At the DFT (PBEsol) level, the (010) facet of ordered NbAs0.75P0.25 in Cm, monoclinic (6.8 Å thick film) shows a surface energy σ of 2.30 J m⁻². According to PET-OMAD-S (machine-learned potential), the (110) facet of chalcopyrite LiInTe2 in I-42d, tetragonal (6.9 Å thick film) has a surface energy σ of 0.33 J m⁻². At the DFT (PBE) level, the (110) facet of NaLaS2 in I4_1/amd, tetragonal (4.1 Å thick film) (remark: doubtful: it includes the strain energy of another functional's geometry) shows a surface energy σ of 0.65 J m⁻². At the DFT (PBEsol) level, the (11-20) facet of 1T-RhTe2 in P-3m1, trigonal (9.8 Å thick film) shows a surface energy σ of 0.94 J m⁻². At the DFT-LDA level, the (010) facet of ZnAsS in Pnma, orthorhombic (3.7 Å thick film) (remark: doubtful: it includes the strain energy of another functional's geometry) shows a surface energy σ of 0.46 J m⁻². At the PET-OMat-S (machine-learned potential) level, the (11-20) surface of AgRu in P-6m2 (6.7 Å film) shows a surface energy σ of 1.32 J m⁻². At the DFT (PBE) level, the (010) facet of WTiO4 in Cmmm, orthorhombic (3.5 Å thick film) shows a surface energy σ of 0.98 J m⁻². According to PET-OMat-S (machine-learned potential), the (11-20) facet of MoRu in P-6m2, hexagonal (12.3 Å thick film) has a surface energy σ of 2.57 J m⁻². At the WC level, the (110) surface of Ti4CN3 in P4/mmm (8.5 Å film) (remark: doubtful: it includes the strain energy of another functional's geometry) shows a surface energy σ of 1.63 J m⁻². At the SevenNet-l3i5 (machine-learned potential) level, the (010) facet of Sc4AlGaN6 in C2/m, monoclinic (13.8 Å thick film) shows a surface energy σ of 2.14 J m⁻². At the PET-MAD-S 1.6 (machine-learned potential) level, the (11-20) surface of WMoN2 in P3m1 (8.8 Å film) shows a surface energy σ of 1.36 J m⁻². At the EAM (force field) level, the (111) facet of L12 Ni3Fe (8.1 Å thick film) shows a surface energy σ of 1.74 J m⁻². According to MACE-MPA-0 (machine-learned potential), the (100) surface of FeSbAs in Pmn21 (4.5 Å film) has a surface energy σ of 1.04 J m⁻². At the DFT (PBEsol) level, the (11-20) facet of ZnSiP2 in R3m, rhombohedral (5.7 Å thick film) shows a surface energy σ of 0.78 J m⁻². At the EAM (force field) level, the (0001) facet of Au2Cu in P-3m1, trigonal (6.6 Å thick film) shows a surface energy σ of 1.17 J m⁻². At the MACE-MPA-0 (machine-learned potential) level, the (11-20) facet of SbPbAsO6 in P312, trigonal (5.2 Å thick film) shows a surface energy σ of 0.59 J m⁻².